Computed values

| Compound | Space group | Case | Method | Zinc-67 nuclear quadrupole coupling constant (NQCC) [MHz] | Site spin magnetisation (Voronoi-cell integration) [electrons] |
|---|---|---|---|---|---|
| InGaZnO4 | P2/m | F–F complex (F_O–F_i), Ga and Zn ordered in rows, charge +1, spin 1/2, on the O site with 2 Ga and 2 Zn at a mean 1.99 Å, about C1 symmetry, nucleus: Zn with 5 O at 1.96 to 2.13 Å, 2.13 Å from the atom with the most spin | DD-PBE0 on HSE06 geometries | -12.3 | -0.002 |
| wurtzite ZnO | P63mc | Cu on Zn's site next to a vacancy of O, charge +2, spin 1/2, about Cs symmetry, nucleus: Zn with 4 O at 1.95 to 1.97 Å, 3.33 Å from the atom with the most spin, mean of 2 alike | PBEsol on HSE06 geometries | -4.09 | 0.003 |